Simulation summary

Formula	Symmetry	Functional	Remark	Result
Ba2TiPdO6	Fm-3m	PBEsol	doubtful	hole effective mass m_h* harmonically averaged over directions 2.707 m₀
Zn4SSeTe2	R3m	TASK	-	hole effective mass m_h* harmonically averaged over directions 0.330 m₀
BeZn3Hg2S5Se	Cm	PBEsol	-	hole effective mass m_h* harmonically averaged over directions 0.307 m₀; G_H 27.07 GPa; Young's modulus E in the Hill approximation 71.82 GPa; Hill-averaged Poisson ratio 0.327; longitudinal sound speed in the polycrystalline material 4.304 km/s
Li3NbV2Co3Al3	Imm2	r2SCAN	doubtful	hole effective mass m_h* harmonically averaged over directions 0.426 m₀
KLu2NbO6	R3	r2SCAN	doubtful	hole effective mass m_h* harmonically averaged over directions 2.571 m₀
CdSb2	Pna21	r2SCAN	-	hole effective mass m_h* harmonically averaged over directions 0.377 m₀; G_H 16.68 GPa; Young's modulus E in the Hill approximation 43.63 GPa; Hill-averaged Poisson ratio 0.308; longitudinal sound speed in the polycrystalline material 3.313 km/s
Ca3ZnO4	Pm	LMBJ	doubtful	hole effective mass m_h* harmonically averaged over directions 1.984 m₀
LiH2I	P21/m	r²SCAN+D3(BJ)	doubtful	hole effective mass m_h* harmonically averaged over directions 0.750 m₀
Cu2AgAl3S6	C2	r2SCAN	-	hole effective mass m_h* harmonically averaged over directions 0.729 m₀; highest Gamma-point phonon wavenumber of the calculated cell 453.3 cm-1; mixing energy relative to CuAlS2 and AgAlS2 in the P-4m2 structure 13.21 meV atom⁻¹
Al3As2Sb	P3m1	r2SCAN	-	hole effective mass m_h* harmonically averaged over directions 0.300 m₀
ZnAgRhH6	F-43m	LMBJ	-	hole effective mass m_h* harmonically averaged over directions 1.244 m₀
YScInN3	P2/m	PBEsol	doubtful	hole effective mass m_h* harmonically averaged over directions 0.415 m₀
K2HfH6	P-62m	TM	-	hole effective mass m_h* harmonically averaged over directions 2.513 m₀
Ga3AlBP5	R3m	r2SCAN	-	hole effective mass m_h* harmonically averaged over directions 0.261 m₀
Ba4Hf3PbO12	P4/mmm	r2SCAN	doubtful: two programs disagree under PBEsol	hole effective mass m_h* harmonically averaged over directions 0.622 m₀
Ba2SrO3	P-3m1	r2SCAN	-	hole effective mass m_h* harmonically averaged over directions 1.618 m₀
SnGeSi2O8	Immm	r2SCAN	-	hole effective mass m_h* harmonically averaged over directions 1.342 m₀
ordered In0.6Ga0.2Al0.2As	Cm	r²SCAN-L	-	hole effective mass m_h* harmonically averaged over directions 0.078 m₀
Rb5AuO2Te	P4/mmm	HISS	doubtful	hole effective mass m_h* harmonically averaged over directions 2.069 m₀
LaSeO3Cl	P21/m	r2SCAN	doubtful	hole effective mass m_h* harmonically averaged over directions 4.846 m₀
MgZrIrGa	F-43m	r2SCAN	-	hole effective mass m_h* harmonically averaged over directions 0.528 m₀; G_H 55.11 GPa; Young's modulus E in the Hill approximation 147.4 GPa; elastic modulus C11 181.3 GPa; elastic modulus C12 136.7 GPa
Li2CdSnTe4	I-42m	PBEsol	-	hole effective mass m_h* harmonically averaged over directions 0.285 m₀
Rb2PdF2IBr	Pm	PBEsol	doubtful	hole effective mass m_h* harmonically averaged over directions 1.313 m₀
LaY3Te4F4	P2/m	LDA	doubtful: the gap is so narrow that the bands may be inverted	hole effective mass m_h* harmonically averaged over directions 0.310 m₀